Computed values

bare Ge(100), with buckled dimers (p(2×2)), reaction TiCl3* → TiCl2* + Cl* (further dissociation; following TiCl4 → TiCl3* + Cl*; the grafted Ti is bonded to two Ge of the surface), 1.28 nm² cell; r2SCAN+rVV10; ZPE contribution to the activation energy -0.01 eV